Q: What does r2SCAN give for Rb4Cl3Br (I4/mmm)?
A: The a-axis lattice constant is 6.703 Å and the lattice parameter c is 13.38 Å.

Q: What does r2SCAN give for sulfur replacing arsenic (S(As)) (site 3 of 4) in Al4As3Sb (Cm) (1 in 12)?
A: The a-axis lattice constant is 13.39 Å, the unit cell dimension b is 8.158 Å, the lattice parameter c is 9.785 Å, the mean dopant–neighbour distance over the 4 closest atoms is 2.496 Å and the relative change in volume per atom is -0.334 %.